Calculated properties

Compound	Symmetry	Case	Method	Defect formation enthalpy ΔH_f [eV]
orthorhombic Ga6InP7	Imm2, No. 44	neutral P vacancy (site 3 of 4), 28-atom cell, μ_i = μ_i(pure element)	r²SCAN+D3(BJ)-ATM	3.21